Simulation summary

| compound | symmetry | method | formation energy from the elements [eV per atom] |
|---|---|---|---|
| YZrN₂ | R3̄m, no. 166 | r2SCAN+rVV10 | -2.06 |
| SrSe3 | Aea2 | r2SCAN+rVV10 | -1.14 |
| SmPt₃H₃ | P6₃/mmc, no. 194 | HSE06+D3 | -0.65 |
| perovskite dysprosium manganite | - | r2SCAN+U | -3.07 |
| La2PbO | R-3m | DFT-HSE06 | -1.69 |
| MgZn₄O₅ | C2/m, no. 12 | DFT-HSE06 | -1.69 |
| BiAsTe₃ | R3m, no. 160 | optB86b-vdW | -0.10 |
| Ga₂SeS | P3̄m1, no. 164 | r2SCAN+D4 | -0.72 |
| SrIn₂As₂ | P2/m, no. 10 | DFT-r2SCAN | -0.79 |
| Pa₃Sb | Pm3̄m, no. 221 | DFT-r2SCAN | -0.39 |
| Cd₃MnTe₄ | Pmm2, no. 25 | r2SCAN+rVV10 | -0.52 |
| Zr₄InC₂ | Cmcm, no. 63 | DFT-r2SCAN | -0.71 |
| Y₆C₃Te₂ | C2/m, no. 12 | r2SCAN+rVV10 | -0.93 |
| RbGeB₃O₇ | Pna2₁, no. 33 | DFT-r2SCAN | -2.40 |
| Cs₂Se₅ | P2₁2₁2₁, no. 19 | r2SCAN+rVV10 | -0.75 |
| Ag₂HgGeS₄ | Pc, no. 7 | r2SCAN+rVV10 | -0.29 |